Compound & Case & Method & Remark & Result \\
\hline
Si$_{3}$N$_{4}$/Al$_{0.25}$Ga$_{0.75}$N stack with interfaces on the polar Al$_{0.25}$Ga$_{0.75}$N faces & N vacancy (charge -1; 3.3 Å into the Al0.25Ga0.75N from the interface at the N face (000-1) of Al0.25Ga0.75N; nearest its centre are Ga at 1.8 Å, Ga at 1.9 Å and Ga at 1.9 Å) in a stack & PBEsol on HSE06 geometries & atoms' shifts narrowly missed their lab check; one small model of the interface & initial-state N 1s core-electron binding energy shift (ΔCEBE) induced by the defect on one atom lying 3.1 Å from its centre, the lower in value of 2 classes at that radius -0.35 eV; initial-state ΔBE(N 1s) due to the defect (avg. of 2 atoms, higher ΔBE of 2 site types 3.1 Å from defect center) -0.16 eV; initial-state N 1s BE shift due to the defect for the atom with the 3rd highest of 3 distinct values 3.2 Å from its center -0.43 eV; initial-state defect-induced N 1s BE shift (mean of 2 atoms, 3.2 Å from the defect's centre, 2nd highest of 3 sorts there) -0.29 eV; initial-state N 1s BE shift due to the defect for the atom with the highest of 3 distinct values 3.2 Å from its center -0.15 eV; defect-induced N 1s BE shift without final-state effects (mean of 2 atoms 3.3 Å from the defect center, lower signed value of the 2 site types there) -0.77 eV \\
Si3N4 on Si(111) & N vacancy (charge +1; 4.2 Å into the amorphous Si3N4 from the interface; nearest its centre are Si at 1.3 Å, Si at 1.7 Å and N at 2.4 Å) in a stack & PBEsol on HSE06 geometries & atoms' shifts narrowly missed their lab check; one small model of the interface; atoms move off their sites & defect-induced ΔE$_{B}$(N 1s) (initial state, one atom 2.7 Å from the defect center, higher of 2 distinct values there) 0.38 eV; initial-state N 1s binding energy shift due to the defect, for a single atom 2.9 Å from the defect centre 0.07 eV; initial-state Si 2p core-electron binding energy shift (ΔCEBE) induced by the defect on one atom lying 3.1 Å from its centre, the lower in value of 2 classes at that radius 0.00 eV; defect-induced ΔE$_{B}$(Si 2p) (initial state, one atom 3.1 Å from the defect center, higher of 2 distinct values there) 0.48 eV; initial-state N 1s binding energy shift due to the defect, for a single atom 3.2 Å from the defect centre -1.64 eV; initial-state N 1s core-electron binding energy shift (ΔCEBE) induced by the defect on one atom lying 3.3 Å from its centre, the lower in value of 2 classes at that radius 0.03 eV \\